Calculations on LaY2Sb2 (P4/mbm) with r2SCAN+rVV10 yield a mean Bader effective charge Q_B of La of 0.78 e, a mean Bader effective charge Q_B of Y of 1.48 e and a mean Bader effective charge Q_B of Sb of -1.87 e.
With r2SCAN+U, we obtain for HgCrF6 (P-1, triclinic) a mean Bader effective charge Q_B of Hg of 1.44 e, a mean Bader effective charge Q_B of Cr of 2.34 e and a mean Bader effective charge Q_B of F of -0.63 e.